the neutral complex [Cd(H3SiO4)2(H2O)4] in water (octahedral, singlet, ligand bound by 2 O, protonated at O ×6; ligand, in any protonation state: silicate) was studied in ωB97M-V/SMD//B3LYP-D4 with no outer waters, where its Cd charge in Knizia's intrinsic atomic orbital scheme equals 1.58 e, its average IAO charge per H3SiO4 ligand equals -0.88 e, its ⟨q_IAO⟩ of the H₂O ligands equals 0.04 e and its intrinsic atomic orbital (IAO) charge of the most positive hydrogen equals 0.430 e.